[DD-PBE0 on HSE06 geometries] baddeleyite-type hafnium dioxide, C_{i} defect, charge +1, spin 1/2, about C1 symmetry, nucleus: Hf with 7 O at 2.07 to 2.22 Å and 1 C at 2.39 Å, 2.39 Å from the atom with the most spin: local spin population from Voronoi analysis = 0.077 electrons
[DD-PBE0 on HSE06 geometries] alpha-quartz silicon dioxide, As_{Si} defect, charge 0, spin 1/2, about C2 symmetry, nucleus: Si with 4 O at 1.60 to 1.62 Å, 4.55 Å from the atom with the most spin, mean of 2 alike (remark: this charge is never the stable one): local spin population from Voronoi analysis = 0.000 electrons
[HSE06] elemental silicon, Fe_{i} defect, charge 0, spin 1, about Td symmetry, nucleus: Si with 4 Si at 2.34 to 2.38 Å and 1 Fe at 2.40 Å, 2.4 Å from the atom with the most spin, mean of 4 alike: local spin population from Voronoi analysis = 0.016 electrons, p-orbital spin population in the atom's PAW sphere = 0.017 electrons, d-orbital spin population in the atom's PAW sphere = -0.006 electrons
[r2SCAN on HSE06 geometries] HfSiO4 in I41/amd, P on Si's site, charge -2, spin 1/2, about C1 symmetry, nucleus: Si with 4 O at 1.66 to 1.75 Å and 1 P at 2.44 Å, 2.44 Å from the atom with the most spin (remark: this charge is never the stable one): local spin population from Voronoi analysis = 0.038 electrons